{"formula": "PrB2O4Cl", "sg": "P-1", "xc": "DFT (r2SCAN)", "distance to the next valence band [eV]": 0.38}
{"formula": "GaMg2SrGe", "sg": "I4mm", "xc": "DFT (r2SCAN)", "permittivity at 633 nm (ε1)": -1.6, "permittivity at 633 nm (ε2)": 21}
{"formula": "ZrBaSb2", "sg": "R-3m", "xc": "r2SCAN+rVV10", "electrons per atom (filled shells, Ba 5p)": 6.0, "band centre from the Fermi level (filled shells, Ba 5p) [eV]": -13.64, "electrons per atom (filled shells, Zr 4d)": 2.8, "band centre from the Fermi level (filled shells, Zr 4d) [eV]": -2.25, "electrons per atom (filled shells, Sb 5s)": 1.7, "band centre from the Fermi level (filled shells, Sb 5s) [eV]": -8.93}
{"formula": "Al5PtCo4", "sg": "P4/mmm", "xc": "DFT (r2SCAN)", "log moment slope with log volume": 2.42, "hydrostatic bulk modulus [GPa]": 183}
{"formula": "MgAg2F8", "sg": "P2_1/c", "xc": "DFT (r2SCAN)", "elastic constant (C46) [GPa]": 1.5}
{"formula": "Ca2HgCl6", "sg": "C2/m", "xc": "r2SCAN+rVV10", "electron effective mass [m_e]": 0.62}
{"formula": "Sn2SrCs2Se4", "sg": "C2/m", "xc": "r2SCAN+rVV10", "nearest neighbours (Sn–Se) [Å]": 2.62, "nearest neighbours (Sr–Se) [Å]": 3.07, "nearest neighbours (Cs–Se) [Å]": 3.54}
{"formula": "Au3Pd6Mn", "sg": "Pbam", "xc": "DFT (r2SCAN)", "field gradient Vzz (Mn) [×10²¹ V/m²]": -2.50, "field gradient's asymmetry (Mn)": 0.63, "quadrupole coupling size (Mn) [MHz]": 20.0, "highest NQR line (Mn) [MHz]": 5.62}
{"formula": "Ga2AgSr8", "sg": "C2/m", "xc": "DFT (r2SCAN)", "mean Bader charge (Sr) [e]": 1.04, "mean Bader charge (Ag) [e]": -2.69, "mean Bader charge (Ga) [e]": -2.81}
{"formula": "Ga3Ir4TiY2", "sg": "P-4m2", "xc": "DFT (r2SCAN)", "field gradient Vzz (Y) [×10²¹ V/m²]": 0.75, "field gradient's asymmetry (Y)": 0.58, "field gradient Vzz (Ti) [×10²¹ V/m²]": 0.37, "field gradient's asymmetry (Ti)": 0.00, "quadrupole coupling size (Ti) [MHz]": 2.22, "highest NQR line (Ti) [MHz]": 0.477}
{"formula": "AuBa2P", "sg": "R-3m", "xc": "r2SCAN+rVV10", "hole mass (in the ab plane) [m_e]": 4.1, "hole mass (along c) [m_e]": 6.8}
{"formula": "V2ZrCaO7", "sg": "C2", "xc": "r2SCAN+U", "electron density of states mass [m_e]": 2.5, "effective density of conduction states at 300 K [per cm³]": 9.9e+19, "distance to the next conduction band of its spin [eV]": 0.09, "distance to the conduction bottom of the other spin [eV]": 0.94, "hole mass [m_e]": 5.0, "hole density of states mass [m_e]": 3.4}
{"formula": "Ba2SnSe3F2", "sg": "Pnma", "xc": "r2SCAN+rVV10", "mean Bader basin volume (Ba) [Å³]": 24.7, "mean Bader basin volume (Sn) [Å³]": 19.9, "mean Bader basin volume (Se) [Å³]": 34.6, "mean Bader basin volume (F) [Å³]": 14.6}
{"formula": "C13H6O4S5", "sg": "Cm", "xc": "r2SCAN+rVV10", "formation energy [eV/atom]": -0.1}
{"formula": "Pt2Ni3", "sg": "P-1", "xc": "DFT (r2SCAN)", "shear modulus [GPa]": 86.3, "Young's modulus [GPa]": 229, "Poisson ratio": 0.33, "density [g/cm³]": 14.8, "hydrostatic bulk modulus [GPa]": 219, "universal anisotropy index": 0.61}
{"formula": "Ca4SbS2", "sg": "Cmcm", "xc": "hybrid DFT (HSE06)", "theoretical band gap [eV]": 0.7}
{"formula": "CsGaH4", "sg": "P42/nmc", "xc": "DFT (r2SCAN)", "nearest neighbours (Ga–H) [Å]": 1.59, "nearest neighbours (Cs–H) [Å]": 3.25}
{"formula": "Bi14PdBr16", "sg": "P-1", "xc": "r2SCAN+rVV10 shifted to the HSE06 gap", "refractive index at 589 nm (at 53° from a)": 3.05, "refractive index at 589 nm (at 14° from b)": 3.39, "refractive index at 589 nm (at 37° from a)": 3.55}
{"formula": "Y5Fe2Au", "sg": "I4/mcm", "xc": "DFT (r2SCAN)", "site moments (Fe) [μB]": 2.42}
{"formula": "Sc2GeAs", "sg": "Cmcm", "xc": "DFT (r2SCAN)", "plasma frequency [eV]": 2.91, "rms Fermi velocity [×10⁵ m/s]": 4.51, "resistivity times mean free path [×10⁻¹⁶ Ω m²]": 27.9, "lowest plasma frequency [eV]": 2.17, "highest plasma frequency [eV]": 3.85, "resistivity times mean free path along best axis [×10⁻¹⁶ Ω m²]": 15.2}
{"formula": "VBaN3", "sg": "P2_1/m", "xc": "DFT (r2SCAN)", "mean Bader charge (Ba) [e]": 1.49, "mean Bader charge (V) [e]": 1.84, "mean Bader charge (N) [e]": -1.11}
{"formula": "Sn3La8Te4S", "sg": "R-3m", "xc": "r2SCAN+rVV10", "colour CIELAB (L*)": 66, "colour CIELAB (a*)": -2, "colour CIELAB (b*)": 4, "colour CIELAB (C*)": 5}
{"formula": "RhLiK2Br6", "sg": "P-3m1", "xc": "r2SCAN+rVV10 shifted to the HSE06 gap", "onset of direct absorption at 1 per μm [eV]": 3.07, "theoretical onset above band gap [eV]": 0.24, "onset of direct absorption at 10 per μm [eV]": 3.74, "direct absorption at 589 nm [per μm]": 0.00, "efficiency of an ideal solar cell 0.5 μm thick by direct absorption [%]": 3.8}
{"formula": "Ce2U3O10", "sg": "P-1", "xc": "r2SCAN+U", "states at the Fermi level [per eV per atom]": 0.43}